Calculated properties

DFT (PBEsol) gives MnCaSSe [Cm, #8] (+0.8% uniaxial strain along [100]) an a of 6.822 Å, a length of lattice vector b of 3.871 Å, a c lattice constant of 6.661 Å, a calculated density of 4.145 g/cm³, a ⟨dNN⟩ of 2.661 Å and a shortest bond length from Se to its first coordination sphere of 2.671 Å.